Computed values

Calculations on ordered PtSe1.25S0.25Te0.5 in P1, triclinic with r²SCAN+D3(BJ) yield a ΔE_f of -0.43 eV atom⁻¹. With r²SCAN-L, we obtain for Rb4I3BrF4 in Amm2, orthorhombic (remark: doubtful: it includes the strain energy of another functional's geometry) a ΔE_f of -1.94 eV atom⁻¹. With mBEEF, we obtain for ordered Hf0.5Ti2.5VN2 in Pm, monoclinic (remark: doubtful: it includes the strain energy of another functional's geometry) a ΔE_f of -1.24 eV atom⁻¹. Calculations on SnGe2SiTe2S6 in P1 with DFT (PBEsol) yield a ΔE_f of -0.30 eV atom⁻¹. Calculations on Sc3Te in Cmcm, orthorhombic with LAK (remark: doubtful: it includes the strain energy of another functional's geometry) yield a ΔE_f of -0.56 eV atom⁻¹. Calculations on MgFe3O4 in Pm-3m, cubic with DFT (PBEsol) yield a ΔE_f of -1.35 eV atom⁻¹. Calculations on Sn4Ge10SiC in P1, triclinic with MACE-MPA-0 (machine-learned potential) yield a ΔE_f of 0.17 eV atom⁻¹. With DFT (LDA), we obtain for CaCr2B6 in Immm, orthorhombic (remark: doubtful: it includes the strain energy of another functional's geometry) a ΔE_f of -0.50 eV atom⁻¹.